Calculated properties

FeCo4Al5 (space group P4/mmm, #123) was studied in r²SCAN, where its largest sphere-integrated spin magnetic moment equals 2.08 μ_B. Sr2AgAl3Ge4 (space group P-4m2, #115) was studied in r²SCAN, where its occupation n_4p per Ge atom equals 3.3 and its centroid of the occupied Ge 4p PDOS (EF = 0) equals -3.22 eV. Within r²SCAN, Y3Mg3CuGaAl (space group P-6, #174) is found to have a Vzz at the Cu nucleus of 0.45 ×10²¹ V/m², an EFG asymmetry parameter η at the Cu site of 0.00, an abs(CQ) for Cu of 2.41 MHz, a highest NQR transition frequency for Cu of 1.20 MHz, a Vzz at the Ga nucleus of -6.13 ×10²¹ V/m² and an EFG asymmetry parameter η at the Ga site of 0.00. Within r²SCAN, LaVAs3 (space group Pbcm) is found to have a ħω_p of 3.52 eV, a root-mean-square Fermi velocity of 5.23 ×10⁵ m/s, a ρλ of 24.1 ×10⁻¹⁶ Ω m², a lowest plasma frequency ωp of 0.61 eV, a plasma frequency along the direction where it is highest of 4.65 eV and a ρ × λ (best axis) of 15.7 ×10⁻¹⁶ Ω m².